Calculated properties

| crystal | space group | system | theory | median phonon mean free path for heat conduction [nm] | thermal-conductivity-weighted median phonon group velocity [km s⁻¹] | median τ of heat-carrying phonons [ps] |
|---|---|---|---|---|---|---|
| InAlCr2O6 | No. 146 | at 300 K | r2SCAN+U | 130 | 4.1 | 24 |